First-principles data

| Crystal | System | Theory | Remark | Harm. freq. [cm^-1] |
|---|---|---|---|---|
| SiO2 (amorphous, surface OH: 4.1 nm⁻²) | band of the bend of OH bonded to Si (mixed with the Si-O stretch of OH bonded to Si; the 2nd highest in wavenumber of 3 such; one mode per cell) at the reacting site before the step (O)2Hf(NEtMe)2* + H2O → (O)2Hf(NEtMe)(OH)* + HNEtMe (earlier: Hf(NEtMe)4 binds at O-H and loses NEtMe as HNEtMe, then the grafted group loses NEtMe as HNEtMe to another O-H), 1.5 nm² cell | PBEsol | such values missed their lab check in r2SCAN+rVV10; one small patch, and a learned potential made the glass | 893 |